DFT results

compound & case & functional & remark & isotropic hyperfine parameter A_iso of ¹⁴N [MHz] & dipolar hyperfine coupling T of ¹⁴N (A∥ = A_iso + 2T) [MHz] & ¹⁴N quadrupole coupling constant e²qQ/h [MHz] & EFG asymmetry (V_xx − V_yy)/V_zz & spin-up minus spin-down electron count in the atom's Voronoi cell [electrons] & spin-up minus spin-down s occupation in the atom's PAW sphere [electrons] \\
\hline
wurtzite AlN & Si-N pair (Si_Al–N_i), charge -1, spin 1/2, about C1 symmetry, nucleus: N with 1 Si at 1.82 Å and 3 Al at 1.89 to 1.90 Å, 1.82 Å from the atom with the most spin, mean of 2 alike & HSE06 hybrid DFT & this charge is never the stable one & 45.8 & 3.11 & 0.85 & 0.66 & 0.079 & 0.015 \\